DFT results

Task: estimate the RPBE on r2SCAN geometries result for substitutional Ga on the Ni site in amorphous Ni₆₀Nb₄₀ (averaged over sites) (remark: not checked against measurements; a learned potential made the glass; only 2 sites gave a value).
Answer: E_sub with μ_Ga and μ_Ni set to the bulk elements -0.04 eV

Task: estimate the transition-state theory on r2SCAN+rVV10 result for the reaction O-Mn(C5H5)* + HCOOH → O-Mn(O2CH)* + CpH (co-reactant's ligand exchange; following O-H* + MnCp2 → O-Mn(C5H5)* + CpH; the grafted Mn is bonded to one O and one OH of the surface) on low-cristobalite SiO₂(101) with 4.9 single silanol groups per square nanometre (periodic surface cell, 1.63 nm²) (remark: this method missed its lab check on barriers; the products lie above the transition state; the reference surface isn't in its lowest form; the reference surface relaxed to a lower form; the surface rearranged as it relaxed).
Answer: log10(k/s⁻¹) from the adsorbed state at 100 °C 8.9, log10(k/s⁻¹) from the adsorbed state at 200 °C 9.8, log10(k/s⁻¹) from the adsorbed state at 300 °C 10.4 and log10(k/s⁻¹) from the adsorbed state at 400 °C 10.8

Task: estimate the PBEsol ΔSCF on r2SCAN geometries result for an O atom (bonded to 1 Al at 1.83 Å and 2 Hf at 2.02 to 2.19 Å; bonded to the added Al; 1.9 Å into the monoclinic HfO2(010) from the electrode's outer plane) at Al on Ti's site (in the electrode's outer plane) in a stack of monoclinic HfO2(010) between TiN(001) electrodes with 7.5 more O per nm² (remark: atoms' shifts narrowly missed their lab check; one small model of the interface; the oxide's binding energies are probably too high).
Answer: O 1s CEBE (zero at EF, scale calibrated to one measured line) 530.22 eV

Q: What does optB88-vdW//rev-vdW-DF2 give for H₂* dissociation to 2 H* on acac/Mo(110) at 2.3 acac/nm² (1.75 nm² cell, acac: acetylacetonate) (remark: the same calculation in rev-vdW-DF2 missed its lab check on clean surfaces' barriers; the layer has a lower arrangement that the search missed; the top lies below the separated reactants or products)?
A: The barrier height from the adsorbed reactant to the transition state is -0.03 eV, the reverse barrier height, Eb,rev, from products at infinite separation on the surface is 0.77 eV and the transition-state energy relative to the gas-phase reactant is -0.26 eV.

Q: What does r2SCAN on r2SCAN+rVV10 geometries give for one triplet O2 molecule in amorphous HfAl2O5 (remark: not checked against measurements; a learned potential made the glass; the search can miss sites where the gas takes an electron or reacts; for the intact gas, which may also react with the glass; in some cells the gas is partly an ion, which semilocal DFT favours, or the barrier is only a lower bound for its path, or a lower path may be missing, or some of the gas's spin passes to the glass, or one of the path's saddles is unconfirmed, so the barrier may be too low, or what the saddle joins is unconfirmed, or the top is approximate, as no saddle converged, or another electronic state may be lower)?
A: The energy barrier for permeation from the gas phase to the highest saddle point on the most favourable path through the glass, median across 5 simulation cells is 3.80 eV and the activation energy for diffusion, from the most stable site to the top of the easiest path through the glass (median of 5 cells) is 2.81 eV.

Task: estimate the r2SCAN+rVV10 result for the etch step *GeF + *O + HF(g) + HF(g) → *GeF-F + *O-H + HF(g) (HF splitting its H-F bond over GeF and O, with a second HF as the proton's relay) on rutile-type GeO₂(110) bearing 5.6 terminal F/nm² and 5.6 bridging F/nm² after fluorination (supercell cross-section 1.07 nm²) (remark: not checked against measurements; other bonds change too; sensitive to the slab's thickness).
Answer: reaction barrier measured from the adsorbed initial state 2.45 eV, relative TS energy (separated reactants = 0) 1.64 eV and E(TS) − E(adsorbed products) 0.71 eV

Q: What does HSEsol give for Ca on Ga's site next to interstitial H in wurtzite GaN [P63mc] (in its lowest form at each charge) (remark: not checked against measurements)?
A: The trap level Et − Ev (+1/0) is 0.00 eV, the linear pressure coefficient of ε(+1/0) − E_VBM is -5 meV/GPa and the linear pressure coefficient of E_CBM − ε(+1/0) is 42 meV/GPa.

Q: What does DFT-r2SCAN give for an In atom (bonded to 5 O; to 6 O without the defect; 3.09 Å from the defect) at interstitial H (charge -1; as a hydroxyl; nearest metals Zn at 2.4 Å, Ga at 2.5 Å, Zn at 2.6 Å, Ga at 2.6 Å and In at 3.1 Å) in amorphous phase of In-Ga-Zn-O with 1:4:1 cation stoichiometry (remark: such values missed their lab check, which had only other elements; a learned potential made the glass; metals trap two of the electrons, and in HSE06 such forms are almost never as stable as charge +1; includes a lasting rearrangement of the glass)?
A: The ¹¹⁵In quadrupolar coupling constant C_Q is 115 MHz and the quadrupole asymmetry parameter η is 0.81.

Task: estimate the optB88-vdW//rev-vdW-DF2 result for the dissociation step *CHOH → *CH + *OH on the (110) facet of RuAl terminated by both Al and Ru (remark: not checked against measurements).
Answer: ΔrE for separately adsorbed species -1.16 eV

Task: estimate the r2SCAN+rVV10//rev-vdW-DF2 result for NH(a) → H(a) + N(a) on the Rh(211) surface with a preadsorbed NH layer of areal density 9.4 nm⁻² (cell cross-section 1.07 nm^2) (remark: the same calculation in rev-vdW-DF2 missed its lab check on clean surfaces' barriers; the layer rearranges into a higher form than its reference, and a lower one may exist; the slab's lower magnetic state isn't used).
Answer: reverse barrier height, Eb,rev, from products at infinite separation on the surface 0.63 eV

Task: estimate the dielectric-dependent range-separated hybrid r2SCAN result for Ta_S in free-standing monolayer 2H-MoS₂.
Answer: q at EF = E_VBM + Eg/2 1 e, most positive stable charge state 1 e and stable charge state, min. -1 e

Task: estimate the optB88-vdW//rev-vdW-DF2 result for SiH₃F(ads) → SiH₂F(ads) + H(ads) on HfSi(210) (Si termination, b < c < a setting) (remark: the same calculation in rev-vdW-DF2 missed its lab check).
Answer: barrier height from the adsorbed reactant to the transition state 0.29 eV and transition-state energy relative to the gas-phase reactant -1.05 eV

Task: estimate the DFT-r2SCAN result for a Ga atom (bonded to 4 O; 3.96 Å from the defect) at interstitial H (charge -1; as H on metal; nearest metals Ga at 1.6 Å, In at 2.3 Å, Zn at 2.7 Å, In at 2.8 Å and In at 3.3 Å) in amorphous phase of In-Ga-Zn-O with 3:2:1 cation stoichiometry (remark: not checked against measurements; a learned potential made the glass; usually not the lowest form at this charge; without the cell's charged background, about 0.2 eV higher per unit of positive charge; with the core hole its sign may differ).
Answer: initial-state gallium 1s core-electron binding energy minus its mean value in the film without defects -0.16 eV and initial-state ΔBE(Ga 1s) vs. the same atom without the defect -0.19 eV

Q: What does DD-RSH-CAM give for a niobium-on-boron substitution (Nb_B) in zincblende boron monophosphide (remark: a charge may not be stable)?
A: The zero-phonon line for electron capture in charge state +1 is 1.33 eV.

Task: estimate the DFT-r2SCAN result for the nitrogen–silicon complex (N_As–Si_Ga) in zincblende gallium monoarsenide (charge -1, Cs symmetry, local vibrational mode: the 2nd highest of 5).
Answer: harmonic ¹⁴N → ¹⁵N isotope shift for the defect N atom -16.9 cm^-1

Q: What does r2SCAN ΔSCF give for an O atom (neighbours Ga at 1.87 Å (which has 4 O), Ga at 1.87 Å (4 O), Zn at 2.04 Å (4 O), Zn at 2.41 Å (4 O); 3.22 Å from the defect) at an O vacancy holding one H (charge -1; as H on metal; the missing O was bonded to 1 Ga and 2 Zn; nearest metals Zn at 1.5 Å, Zn at 2.1 Å, Ga at 2.7 Å, Ga at 2.9 Å and Ga at 3.4 Å) in amorphous Ga-Zn oxide (Ga:Zn = 1:1) (remark: not checked against measurements; a learned potential made the glass; metals trap two of the electrons; without the cell's charged background, about 0.2 eV higher per unit of positive charge)?
A: The O 1s XPS binding energy shift vs. the mean over O atoms in the defect-free film is 0.26 eV.

Task: estimate the optB88-vdW//rev-vdW-DF2 result for the reaction SiBr₂* → SiBr* + Br* on Si-terminated ZrSi₂(021) (axes c < a < b) (remark: not checked against measurements).
Answer: ΔrE for separately adsorbed species -0.88 eV

Q: What does LC-ωPBE-D3(BJ)/SMD//B3LYP-D4 give for the aqueous oxidation of the Ge-Si bond of GeH2(SiH3)-SiH3 (a cluster model of SiGe) by H2O2 (6 further explicit waters, etchant at 1 mol/L, multistep oxidation) (remark: this method missed its lab check; the change with temperature is unreliable; a lower path may exist; ωB97M-V's barriers for Ge and SiGe are far above those from measured etch rates)?
A: The log10 of the Eyring rate constant per bond (s⁻¹) at 80 °C and 1 M etchant is -10.8.

Q: What does DFT-r2SCAN give for tetragonal (P42/nmc) HfO₂ with N on 1.56% and H on 1.56% of the anion sites (Hf₃₂O₆₂NH supercell, zero stress) (remark: the same calculation in r2SCAN+rVV10 missed its lab check)?
A: The energy referenced to the polar Pca21 structure is 80.3 meV per formula unit.

Task: estimate the r2SCAN+rVV10 result for the reaction Si3H8(g) → SiH(SiH3)2* + H* (dissociative adsorption; SiH(SiH3)2 goes to the Ge atom and H to the Sn atom) at the two atoms of one dimer (bare Ge and bare Sn) on Ge(001)-(2×1) with all other surface sites capped by H (periodic surface cell, 2.56 nm²) (remark: this method missed its lab check on barriers; a lower path may exist).
Answer: activation energy with respect to the adsorbed reactant 0.77 eV, saddle-point energy relative to the separated reactants 0.16 eV, reverse reaction barrier 1.83 eV and Ea,overall (largest energy increase from any state to a later one) 0.77 eV

Q: What does r2SCAN+rVV10//rev-vdW-DF2 give for the reaction Al(N(CH3)2)* → Al* + N(CH3)2* on Al/Cu-terminated θ-CuAl2(101) (remark: the same calculation in rev-vdW-DF2 missed its lab check)?
A: The barrier height from the adsorbed reactant to the transition state is 0.71 eV.

Q: What does r2SCAN on r2SCAN+rVV10 geometries give for a surface O atom (bonded to Si, and to Ti of the adsorbate; level with the adsorbate-free surface's top heavy atom) beside the adsorbed product of the step O-H* + Ti(NMe2)4 → O-Ti(NMe2)3* + HNMe2 on 4H-SiC(0001), with one OH on each top Si atom (coverage 1.02 per nm²) (remark: an idealized termination; the product may have lower forms)?
A: The ground-state QTAIM charge of O is -1.46 e and the final-state partial charge on O from Bader analysis, including the charge of the core hole is -0.87 e.

Task: estimate the r2SCAN + transition-state theory with a kT/h prefactor result for Si dangling bond back-bonded to two Si and one O near the Al₂O₃/Si(001) interface (0.6 Å into the Si from interface 1, the upper (001) face of Si against Al2O3, total charge 0, reaction: Si-H + NH3 → Si-NH2 + H2) (remark: one path at one site in one model; the bonds that change differ from those named; the products have a lower arrangement; not checked against measurements).
Answer: log10 of the ZPE-corrected reverse rate constant in s⁻¹ at 125 °C 5.4 and log10 of the ZPE-corrected reverse rate constant in s⁻¹ at 400 °C 8.7

Q: What does DFT-HSE06 give for the Zn interstitial at the a-SiO₂/a-InGaZnO₄ interface, structural model 2 (on the a-SiO₂ side, 0.7 Å from interface 1, bonds to O: 4 at charge +2, 4 at charge 0) (remark: one site in one model)?
A: The net magnetic moment (spin only) in charge state +1 is 1 μB, the shortest bond length of the Zn atom, to O, charge state +1 is 2.084 Å, the IAO partial charge on Zn (charge state +1) is 1.54 e and the Hirshfeld spin moment of the In atom carrying the most spin, charge state +1 is 0.46 μB.

Q: What does r2SCAN+rVV10//rev-vdW-DF2 give for conversion of one W(C₆H₆)₂(g) with 18 CH₃CH₂OH(g) to W(s), releasing 18 CH₃CHO(g) and 12 CH₄(g) (remark: this method missed its lab check, putting depositions too far uphill)?
A: The electronic contribution to the reaction energy is 1.40 eV, the Gibbs free energy of reaction at 200 °C and 1 bar partial pressure of each gas is -9.00 eV, the Gibbs free energy of reaction at 300 °C and 1 bar partial pressure of each gas is -10.74 eV and the Gibbs free energy of reaction at 400 °C and 1 bar partial pressure of each gas is -12.48 eV.

Task: estimate the DFT (LDA) result for the polar Pca2₁ phase of HfO₂ with 6.25 cat.% Y and compensating vacancies on 1.56% of O sites ((001) film, in-plane biaxial strain 0%, a single quasi-random Hf₃₀Y₂O₆₃ configuration, best (lowest) unconstrained path found for reversing P in 32 f.u.) (remark: not checked against measurements; the path passes a structure below both polar states).
Answer: polarization switching barrier 34.1 meV per formula unit

Q: What does TASK on r2SCAN geometries give for Zn₂SnO₄ (P₄₁₂₂) with 6.25% of the Zn sites occupied by Si (1.5×10²¹ cm⁻³) (neutral dopant in a periodic supercell, site coordinated by 4 O, undoped r2SCAN lattice parameters, site symmetry 2, without SOC) (remark: not checked against measurements; another form is close in energy, and other methods may prefer it)?
A: The εF − εc is 1.769 eV.

Q: What does ωB97X-D3(BJ) give for the gas-phase ligand exchange GaHF2 + SiH4 → GaH2F + SiH3F?
A: The activation entropy at 298 K and 1 bar relative to the separated reactants on the singlet surface is -138.2 J/(mol K) and the vibrational zero-point component of Δ‡H on the singlet PES referenced to the separated reactants is 8.0 kJ/mol.

Q: What does r2SCAN+rVV10 give for the reaction O-GaCl2* + H2O → O-GaCl(OH)* + HCl (co-reactant's ligand exchange; following O-H* + GaCl3 → O-GaCl2* + HCl; the grafted Ga is bonded to one O and one OH of the surface) on OH-covered wurtzite ZnO(0001) with 5.6 bridging OH groups per nm² (periodic surface cell, 1.08 nm²) (remark: not checked against measurements; the polar slab has an unscreened field; the reference surface relaxed to a lower form)?
A: The precursor-state adsorption energy before reaction (negative = bound) is -1.20 eV, the reaction energy from separated reactants to separated products is 1.77 eV and the E(separated products, best site found) − E(separated reactants) is 0.55 eV.

Task: estimate the LAK on r2SCAN geometries result for an O atom (bonded to 3 In and 1 Zn; to 3 In without the defect; 2.49 Å from the defect) at an O vacancy with one H 2.7 Å away (charge -1; as H on metal; the missing O was bonded to 3 In; the metals nearest to the vacant site are Ga at 1.6 Å, In at 2.1 Å, In at 2.1 Å, In at 2.2 Å and In at 3.9 Å) in amorphous phase of In-Ga-Zn-O with 10:1:1 cation stoichiometry (remark: such values missed their lab check; a learned potential made the glass; it may ionize in a larger cell; metals trap two of the electrons, and in HSE06 such forms are almost never as stable as charge +1; the sign means little, as η is near 1).
Answer: ¹⁷O C_Q 2.04 MHz

Task: estimate the DD-PBE0 on HSE06 geometries result for an iridium-on-silicon substitution (Ir_Si) in zincblende SiGe [#216] (an ordered alloy, charge 0, spin 1/2, about C3v symmetry, nucleus: Ge with 4 Si at 2.40 Å, 5.99 Å from the atom with the most spin, mean of 3 alike).
Answer: net unpaired spin inside the atomic Voronoi polyhedron 0.022 electrons

Q: What does DFT-HSE06 give for an iodine-on-sulfur substitution (I_S) in galena (lead monosulfide) [#225] (atoms exchanged with reservoirs of the pure elements) (remark: not checked against measurements)?
A: The formation energy with the Fermi level at midgap is 0.56 eV, the lowest-formation-energy charge state at midgap is 1 e and the formation energy at the VBM for charge state +1 is 0.16 eV.